When an ordered monolayer of the phosphonic acid C12H24F3O3P (R-PO(OH)2 → RPO3H* + H*, R = 12,12,12-trifluorododecyl, H* on a surface anion) on clean GaN(10-10) surface (surface density 3.04 molecules per nm², 1 in each cell) is calculated with rev-vdW-DF2 (remark: protons moved, so the layer isn't quite the equation's product), the number of gauche defects in the tails is 0 per cell, the average number of bonds to the surface is 2 per molecule and the average adsorbate–substrate bond length d(O–Ga) is 1.85 Å.
We ran r2SCAN+rVV10 on a surface O atom (bonded to 4 Al; 2.6 Å below the adsorbate-free surface's top heavy atom; one of 2 alike) beside reacted GaMe3 (split into C2H6Ga (on O) and CH3 (on Al)) on bare amorphous Al2O3 (coverage 0.90 per nm²) (remark: one small patch, and a learned potential made the glass; other products may be lower) and found that its minimum O–Al bond length is 1.83 Å and its maximum O–Al bond length is 2.10 Å.
We ran PBEsol on HSE06 geometries on an O vacancy (charge +2; 5.2 Å into the amorphous Al2O3 from the interface; nearest its centre are O at 1.6 Å, Al at 2.0 Å and Al at 2.1 Å) in a stack of amorphous Al2O3 on an amorphous In3GaZn2O8 substrate (remark: atoms' shifts narrowly missed their lab check; one small model of the interface; includes a wider rearrangement of the stack) and found that its initial-state shift in the 1s binding energy of one oxygen atom caused by the defect centered 3.3 Å away is 0.55 eV, its initial-state ΔBE(Al 2p) due to the defect (single atom, lower ΔBE of 2 site types 3.4 Å from defect center) is 0.46 eV, its defect-induced chemical shift of the aluminum 2p binding energy (initial state, one atom, higher-valued of 2 environments at 3.4 Å from the defect centre) is 0.53 eV and its initial-state shift in the 1s binding energy of one oxygen atom caused by the defect centered 3.8 Å away is 0.80 eV.
When iridium diffusion via vacancies in CuAl2 (No. 140) (Ir_Al + V_Al start, lowest-energy pair with Ir on the Cu site, rich limits from the elemental phases or spontaneous vacancy formation, competing phases ignored) is calculated with r²SCAN (remark: this method missed its lab check; a lower, disordered structure isn't counted; diffusion in real samples may be far faster), the E_a for diffusion, equilibrium c_v, Cu-rich is 1.99 eV and the E_a for diffusion, equilibrium c_v, Al-rich is 2.24 eV.
We ran HSE06 on Mo_Ti in rhombohedral BaTiO3 (remark: a charge may not be stable; the carriers may be the host's own; a further charge may be stable) and found that its minimum stable charge q_min is -2 e.
We ran LAK on r2SCAN geometries on an O atom (bonded to 4 In; 3.08 Å from the defect) at an O vacancy holding one H (charge -1; as H on metal; the missing O was bonded to 2 In and 1 Ga; nearest metals In at 1.9 Å, In at 2.1 Å, Ga at 2.4 Å, Ga at 3.3 Å and Ga at 3.4 Å) in amorphous In-Ga-Zn-O (In:Ga:Zn = 3:2:1) (remark: such values missed their lab check; a learned potential made the glass; it may ionize in a larger cell; metals trap two of the electrons, and in HSE06 such forms are almost never as stable as charge +1; the sign means little, as η is near 1) and found that its C_Q (e²qQ/h) of ¹⁷O is -1.33 MHz.
We ran PBEsol on rescaled r2SCAN geometries on the bound Ar–vacancy pair, with the vacancy on the Os site, in OsAl (No. 221) (Ar coordinated by 8 Al and 6 Os, vacancy formation energy included, Ar referenced to Ar gas and removed Os to elemental Os) (remark: not checked against measurements) and found that its energy of solution ΔE_sol (ZPE not included) is 6.98 eV and its ZPE-corrected solution energy (ZPE from r2SCAN) is 7.01 eV.
We ran LDA on ZnO (wurtzite), Sc content 8.33% of cation sites, compensating cation vacancies 4.17% of cation sites (cell relaxed to zero stress, single Zn42Sc4O48 SQS, all units switched together via the layered hexagonal phase) (remark: the same calculation in r2SCAN+rVV10 missed its lab check; real films switch at far lower fields) and found that its intrinsic coercive field from the maximum slope of the switching path, forward is 11.4 MV/cm and its backward-switching intrinsic E_c, from the steepest gradient of the energy–polarization path is 11.4 MV/cm.
When the reaction Ta-O + H2S → Ta-SH + H-O of one molecule with one Ta-O bond in a-Ta2O5 (one bond chosen for product stability, 1.94 Å long, coordination 6 O at the attacked Ta and 2 Ta at the leaving O, angle at that O 133°) is calculated with transition-state theory on r2SCAN+rVV10 (remark: not checked against measurements; a learned potential made the glass; other bonds change too; includes the molecule's move from another atom, where it may react more easily; the attacked bond doesn't fully break; a higher saddle may lie on the way; no tunnelling or back reaction), the pre-exponential factor including the ZPE term at 25 °C (log10 of the value in s⁻¹) is 13.7, the pre-exponential factor including the ZPE term at 400 °C (log10 of the value in s⁻¹) is 13.3 and the pre-exponential factor including the ZPE term at 900 °C (log10 of the value in s⁻¹) is 13.2.
We ran RPBE on r2SCAN+rVV10 geometries on a short-circuited Al(111)/wurtzite Al0.86Sc0.14N(0001)/Al(111) capacitor (t_FE = 8 cation layers, ordered alloy (minority-cation zigzag chains), Al (fcc) strained to the FE, abrupt interfaces, single domain) (remark: the same calculation in HSE06 missed its lab check; an electrode reconstructed) and found that its conduction-band offset from the electrode Fermi level (P away from the interface) is 1.18 eV, its Φ_n (P pointing toward the interface) is 1.40 eV, its p-type SBH (polarization away from the interface) is 2.38 eV and its hole injection barrier at the electrode to which the polarization points is 2.15 eV.
When an N vacancy with added O near the interface of Si3N4 on the polar faces of GaN (3.9 Å into the GaN from interface 1, the Ga face, (0001), of GaN against Si3N4) is calculated with r²SCAN (remark: one site in one model; not checked against measurements), the energy of reaction for passivation, with the atomic chemical potential fixed by O2 molecules and E_F at the centre of the GaN band gap (negative if energy is released) is -5.32 eV and the passivation reaction energy (negative if exothermic) from H2O, releasing H2 (Fermi level at mid-gap of GaN) is -2.84 eV.
When the aqueous reaction NH2OH + Si(OH)3(GeH3) → Si(OH)3(ONH2) + GeH4 (undissociated molecules at 1 mol/L in pure water, no explicit solvent) is calculated with PBE0-D3(BJ)/SMD//B3LYP-D4 (remark: checked against only a few measurements), the Gibbs free energy change for the reaction at 25 °C is -80.6 kJ/mol.